Computed values

We ran transition-state theory on r²SCAN+rVV10 with PBEsol's prefactor on a single Rh adatom at an In-substituted B-type step of Rh(111), with every second edge atom replaced by In (remark: this method missed its lab check on barriers; the adatom is metastable, as it's lower once it enters or rearranges the surface; the slab's magnetism may be an artefact; the added element's arrangement is assumed; the prefactor is assumed, and may be tenfold off) and found that its exchange rate per path for step descent at 25 °C is 3.4e+08 s⁻¹, its exchange rate per path for step descent at 100 °C is 2e+09 s⁻¹ and its exchange rate per path for step descent at 250 °C is 1.5e+10 s⁻¹.
When a single Pt atom adsorbed at an A-type, square-microfaceted step of Ni(111) is calculated with transition-state theory on r²SCAN+rVV10 with RPBE's prefactor (remark: this method missed its lab check on barriers; the prefactor is assumed, and may be tenfold off; only a scale, as the barrier is under 3 kT), the exchange rate per path for step descent at 100 °C is 8.3e+10 s⁻¹, the exchange rate per path for step descent at 250 °C is 1.9e+11 s⁻¹ and the exchange rate per path for step descent at 400 °C is 3e+11 s⁻¹.